Crystal & Symmetry & Method & Remark & Result \\
\hline
K2PtCl6-type thallium zirconium chloride & - & DFT-r2SCAN & without LO-TO splitting & highest optical phonon frequency at Γ 333 1/cm \\
LaPtP & P63/mmc, No. 194 & DFT-r2SCAN & - & r2SCAN square-wire resistivity ρ (w = 8 nm, T = 300 K) 56.2 uOhm cm \\
BaZnSe2 & Cmc21, No. 36 & DFT-r2SCAN & - & net magnetization 0.00 μ_B/atom \\
LiTlHgO3 & C2/m & DFT-r2SCAN & - & net magnetization 0.00 μ_B/atom \\